Calculated properties

- amorphous InGaZnO4 generated with a cooling rate of 270 K/ps, O atom (bonded to 3 In and 1 Zn; 3.04 Å from the defect) at an O vacancy holding one H (charge +1; as H on metal; the missing O was bonded to 2 In, 1 Ga and 1 Zn; nearest metals Ga at 1.8 Å, In at 2.2 Å, In at 2.3 Å, Zn at 2.4 Å and In at 3.6 Å): r2SCAN meta-GGA (remark: such values missed their lab check; a learned potential made the glass) quadrupole coupling C_Q of ¹⁷O 3.57 MHz, field-gradient asymmetry η 0.40
- amorphous In-Ga oxide (In:Ga = 2:1), O atom (bonded to 2 In and 2 Ga; 3.28 Å from the defect) at interstitial H (charge +1; as a hydroxyl; nearest metals Ga at 2.3 Å, Ga at 2.5 Å, In at 2.7 Å, In at 3.1 Å and In at 3.3 Å): HSE06 on r2SCAN geometries (remark: such values missed their lab check; a learned potential made the glass; includes a lasting rearrangement of the glass) quadrupole coupling C_Q of ¹⁷O 2.75 MHz
- amorphous indium zinc oxide with an atomic In:Zn ratio of 2:1, O atom (bonded to 4 In; 3.23 Å from the defect) at interstitial H (charge -1; as a hydroxyl; nearest metals Zn at 2.6 Å, In at 2.7 Å, In at 2.8 Å, Zn at 2.9 Å and In at 3.1 Å): LAK on r2SCAN geometries (remark: such values missed their lab check; a learned potential made the glass; it may ionize in a larger cell; metals trap two of the electrons, and in HSE06 such forms are almost never as stable as charge +1) quadrupole coupling C_Q of ¹⁷O -1.11 MHz
- amorphous In-Ga-Zn oxide (In:Ga:Zn = 5:1:6), O atom (bonded to 1 In and 3 Zn; 3.07 Å from the defect) at an O vacancy (charge 0; the missing O was bonded to 1 In, 1 Ga and 2 Zn; nearest metals Ga at 1.5 Å, In at 2.0 Å, Zn at 2.1 Å, Zn at 2.8 Å and Zn at 2.9 Å): HSE06 on r2SCAN geometries (remark: such values missed their lab check; a learned potential made the glass) quadrupole coupling C_Q of ¹⁷O 2.33 MHz
- In2O3 with an amorphous structure, O atom (bonded to 3 In; 3.75 Å from the defect) at interstitial H (charge +1; as a hydroxyl; nearest metals In at 2.9 Å, In at 2.9 Å, In at 2.9 Å, In at 3.1 Å and In at 3.1 Å): r2SCAN meta-GGA (remark: such values missed their lab check; a learned potential made the glass) quadrupole coupling C_Q of ¹⁷O 5.94 MHz, field-gradient asymmetry η 0.26
- amorphous indium gallium oxide with an atomic In:Ga ratio of 1:1, O atom (bonded to 2 In and 1 Ga; 2.60 Å from the defect) at an O vacancy holding one H (charge +1; as H on metal; the missing O was bonded to 2 In and 2 Ga; nearest metals In at 2.2 Å, Ga at 2.4 Å, Ga at 2.4 Å, In at 2.8 Å and Ga at 3.4 Å): r2SCAN meta-GGA (remark: such values missed their lab check; a learned potential made the glass) quadrupole coupling C_Q of ¹⁷O 5.68 MHz, field-gradient asymmetry η 0.08
- amorphous In-Ga-Zn oxide (In:Ga:Zn = 1:3:2), O atom (bonded to 1 In, 1 Ga and 2 Zn; 3.30 Å from the defect) at interstitial H (charge -1; as a hydroxyl; nearest metals Ga at 2.4 Å, Ga at 2.5 Å, Zn at 2.6 Å, Zn at 2.7 Å and In at 2.8 Å): r2SCAN meta-GGA (remark: such values missed their lab check; a learned potential made the glass; metals trap two of the electrons, and in HSE06 such forms are almost never as stable as charge +1) quadrupole coupling C_Q of ¹⁷O -2.09 MHz, field-gradient asymmetry η 0.65
- amorphous gallium zinc oxide with an atomic Ga:Zn ratio of 1:1, O atom (bonded to 2 Ga and 1 Zn; 3.41 Å from the defect) at interstitial H (charge -1; as H on metal; nearest metals Zn at 1.6 Å, Ga at 2.6 Å, Zn at 2.6 Å, Zn at 3.0 Å and Ga at 3.1 Å): r2SCAN meta-GGA (remark: such values missed their lab check; a learned potential made the glass; usually not the lowest form at this charge; the sign means little, as η is near 1) quadrupole coupling C_Q of ¹⁷O -4.88 MHz, field-gradient asymmetry η 0.92
- a-In–Ga–Zn–O with cation ratio In:Ga:Zn = 1:1:4, O atom (neighbours Ga at 1.86 Å (which has 4 O), Zn at 2.07 Å (4 O), Zn at 2.09 Å (4 O), In at 2.19 Å (5 O); 2.15 Å from the defect) at an O vacancy (charge 0; the missing O was bonded to 1 In, 1 Ga and 1 Zn; nearest metals In at 1.9 Å, Zn at 2.0 Å, Ga at 2.0 Å, Zn at 3.2 Å and Zn at 3.3 Å): HSE06 on r2SCAN geometries (remark: such values missed their lab check; a learned potential made the glass; it may ionize in a larger cell) quadrupole coupling C_Q of ¹⁷O -3.27 MHz, field-gradient asymmetry η 0.54
- amorphous indium zinc oxide with an atomic In:Zn ratio of 1:3, O atom (bonded to 4 Zn; to 1 In and 3 Zn without the defect; 3.47 Å from the defect) at an O vacancy (charge 0; the missing O was bonded to 2 In and 2 Zn; nearest metals In at 1.7 Å, Zn at 2.3 Å, In at 2.5 Å, Zn at 2.6 Å and Zn at 3.1 Å): HSE06 on r2SCAN geometries (remark: such values missed their lab check; a learned potential made the glass; it may ionize in a larger cell; includes a lasting rearrangement of the glass) quadrupole coupling C_Q of ¹⁷O -2.20 MHz
- amorphous In-Ga-Zn oxide (In:Ga:Zn = 4:2:3), O atom (bonded to 2 In and 1 Zn; 3.81 Å from the defect) at interstitial H (charge -1; as a hydroxyl; nearest metals Zn at 2.3 Å, Ga at 2.5 Å, Zn at 2.6 Å, In at 2.8 Å and Zn at 2.9 Å): LAK on r2SCAN geometries (remark: such values missed their lab check; a learned potential made the glass; it may ionize in a larger cell; metals trap two of the electrons, and in HSE06 such forms are almost never as stable as charge +1; includes a lasting rearrangement of the glass) quadrupole coupling C_Q of ¹⁷O 3.69 MHz
- a-In–Ga–Zn–O with cation ratio In:Ga:Zn = 3:1:2, O atom (bonded to 2 In and 2 Zn; 3.65 Å from the defect) at an O vacancy (charge +2; the missing O was bonded to 3 In and 1 Zn; nearest metals In at 2.4 Å, In at 2.5 Å, In at 2.6 Å, Zn at 2.8 Å and In at 3.5 Å): HSE06 on r2SCAN geometries (remark: such values missed their lab check; a learned potential made the glass) quadrupole coupling C_Q of ¹⁷O -2.41 MHz
- a-In–Ga–Zn–O with cation ratio In:Ga:Zn = 4:1:1, O atom (neighbours Ga at 1.86 Å (which has 4 O), Ga at 1.99 Å (4 O), In at 2.05 Å (4 O); 2.4 Å from the defect) at an O vacancy holding two H (charge 0; as two H on metals; the missing O was bonded to 3 In and 1 Ga; nearest metals In at 2.2 Å, In at 2.2 Å, In at 2.2 Å, Ga at 2.3 Å and In at 3.1 Å): HSE06 on r2SCAN geometries (remark: such values missed their lab check; a learned potential made the glass) quadrupole coupling C_Q of ¹⁷O 4.74 MHz, field-gradient asymmetry η 0.28
- a-In–Ga–Zn–O with cation ratio In:Ga:Zn = 2:1:2, O atom (neighbours Ga at 1.89 Å (which has 5 O), Zn at 1.94 Å (4 O), Zn at 1.94 Å (4 O); 3.45 Å from the defect) at interstitial H (charge -1; as H on metal; nearest metals Zn at 1.6 Å, In at 2.1 Å, Zn at 2.5 Å, Ga at 2.5 Å and Zn at 3.2 Å): LAK on r2SCAN geometries (remark: such values missed their lab check; a learned potential made the glass; usually not the lowest form at this charge; includes a lasting rearrangement of the glass; the sign means little, as η is near 1) quadrupole coupling C_Q of ¹⁷O 3.00 MHz, field-gradient asymmetry η 0.92
- amorphous indium gallium oxide with an atomic In:Ga ratio of 3:1, O atom (bonded to 2 In and 1 Ga; to 3 In and 1 Ga without the defect; 2.83 Å from the defect) at interstitial H (charge -1; as H on metal; nearest metals In at 1.9 Å, In at 2.0 Å, Ga at 2.8 Å, Ga at 3.2 Å and In at 3.4 Å): HSE06 on r2SCAN geometries (remark: such values missed their lab check; a learned potential made the glass; usually not the lowest form at this charge) quadrupole coupling C_Q of ¹⁷O 5.61 MHz
- amorphous In-Ga-Zn oxide (In:Ga:Zn = 2:1:3), O atom (bonded to 2 In, 1 Ga and 2 Zn; to 1 In, 1 Ga and 2 Zn without the defect; 3.50 Å from the defect) at an O vacancy holding one H (charge -1; as H on metal; the missing O was bonded to 1 In, 1 Ga and 2 Zn; nearest metals In at 1.9 Å, Ga at 1.9 Å, Zn at 2.4 Å, Zn at 2.4 Å and Zn at 3.4 Å): LAK on r2SCAN geometries (remark: such values missed their lab check; a learned potential made the glass; it may ionize in a larger cell; metals trap two of the electrons, and in HSE06 such forms are almost never as stable as charge +1) quadrupole coupling C_Q of ¹⁷O -3.20 MHz
- amorphous In-Ga-Zn oxide (In:Ga:Zn = 1:3:6), O atom (bonded to 2 Ga and 1 Zn; 3.80 Å from the defect) at an O vacancy (charge +2; the missing O was bonded to 1 In, 1 Ga and 1 Zn; nearest metals Ga at 2.3 Å, Zn at 2.4 Å, In at 2.5 Å, Ga at 2.7 Å and Zn at 3.2 Å): LAK on r2SCAN geometries (remark: such values missed their lab check; a learned potential made the glass) quadrupole coupling C_Q of ¹⁷O 5.71 MHz
- amorphous indium zinc oxide with an atomic In:Zn ratio of 1:1, O atom (bonded to 3 In and 1 Zn; to 2 In and 1 Zn without the defect; 3.03 Å from the defect) at interstitial H (charge -1; as a hydroxyl; nearest metals In at 2.6 Å, In at 2.6 Å, Zn at 2.7 Å, In at 2.7 Å and In at 2.9 Å): LAK on r2SCAN geometries (remark: such values missed their lab check; a learned potential made the glass; it may ionize in a larger cell; metals trap two of the electrons, and in HSE06 such forms are almost never as stable as charge +1) quadrupole coupling C_Q of ¹⁷O 1.68 MHz
- a-In–Ga–Zn–O with cation ratio In:Ga:Zn = 10:1:1, O atom (bonded to 4 In; to 3 In without the defect; 3.29 Å from the defect) at an O vacancy (charge +2; the missing O was bonded to 4 In; nearest metals In at 2.1 Å, In at 2.3 Å, In at 2.7 Å, In at 2.9 Å and In at 3.2 Å): HSE06 on r2SCAN geometries (remark: such values missed their lab check; a learned potential made the glass) quadrupole coupling C_Q of ¹⁷O -4.06 MHz
- amorphous gallium zinc oxide with an atomic Ga:Zn ratio of 1:2, O atom (bonded to 1 Ga and 2 Zn; to 1 Ga and 3 Zn without the defect; 3.17 Å from the defect) at an O vacancy holding two H (charge 0; as two H on metals; the missing O was bonded to 1 Ga and 3 Zn; nearest metals Zn at 1.6 Å, Ga at 1.9 Å, Zn at 1.9 Å, Zn at 3.0 Å and Zn at 3.2 Å): LAK on r2SCAN geometries (remark: such values missed their lab check; a learned potential made the glass) quadrupole coupling C_Q of ¹⁷O 2.89 MHz
- Ga2O3 with an amorphous structure, O atom (bonded to 4 Ga; to 3 Ga without the defect; 2.99 Å from the defect) at an O vacancy (charge 0; the missing O was bonded to 2 Ga; nearest metals Ga at 1.3 Å, Ga at 1.6 Å, Ga at 3.0 Å, Ga at 3.5 Å and Ga at 3.7 Å): LAK on r2SCAN geometries (remark: such values missed their lab check; a learned potential made the glass; includes a lasting rearrangement of the glass; the sign means little, as η is near 1) quadrupole coupling C_Q of ¹⁷O -2.24 MHz
- a-In–Ga–Zn–O with cation ratio In:Ga:Zn = 5:1:3, O atom (bonded to 2 In and 2 Zn at 2.02 to 2.13 Å), defect-free, quenched sample 3: HSE06 on r2SCAN geometries (remark: such values missed their lab check; a learned potential made the glass) quadrupole coupling C_Q of ¹⁷O -2.74 MHz
- a-In–Ga–Zn–O with cation ratio In:Ga:Zn = 2:1:1, O atom (bonded to 3 In and 1 Zn; 2.41 Å from the defect) at an O vacancy holding one H (charge -1; as H on metal; the missing O was bonded to 3 In and 1 Zn; nearest metals Zn at 1.8 Å, In at 2.2 Å, In at 2.7 Å, In at 2.8 Å and In at 3.4 Å): HSE06 on r2SCAN geometries (remark: such values missed their lab check; a learned potential made the glass; it may ionize in a larger cell; metals trap two of the electrons, and in HSE06 such forms are almost never as stable as charge +1) quadrupole coupling C_Q of ¹⁷O -3.07 MHz